According to rev-vdW-DF2, SiI2OCH(CH3)2 adsorbed on Si-terminated TiSi2(111) (Strukturbericht C54) has a d_max(Si-I) within the adsorbate of 2.56 Å.